Q: What does HSE give for silicon incorporated on the hafnium sublattice neighboring nitrogen incorporated on the oxygen sublattice in monoclinic HfO₂ (remark: N_O–Si_Hf(+4) has rearranged away from the named sites)?
A: The pair binding energy ((N_O-Si_Hf)⁴⁺ formed from N_O⁴⁺ + Si_Hf⁰, energy released on pairing) is 2.54 eV.